DFT results

(Be, Hf)-codoped GaN in the rocksalt structure (16.7% and 16.7% of cation sites, respectively), zero stress, one Ga32Be8Hf8N48 special quasirandom structure (SQS) by HSE06 on r2SCAN+rVV10 geometries (remark: not checked against measurements) → ΔE_v relative to wurtzite (anion alignment) 0.03 eV, CBM relative to wurtzite CBM (aligned at the anions) -0.02 eV
As-doped layered hexagonal Al0.75Sc0.25N, held flat, with As on 2.08% of anion sites, zero stress, one Al36Sc12N47As special quasirandom structure (SQS) by HSE06 on r2SCAN+rVV10 geometries (remark: not checked against measurements) → ΔE_v relative to wurtzite (anion alignment) 1.10 eV, CBM relative to wurtzite CBM (aligned at the anions) -0.18 eV